DFT results

| Compound | Space group | Functional | Resistivity × MFP, worst axis [×10⁻¹⁶ Ω m²] |
|---|---|---|---|
| Pd5PtZn6 | Immm | r2SCAN | 17.9 |
| Al4 Pr3 Si6 | P-3m1, #164 | r2SCAN | 120 |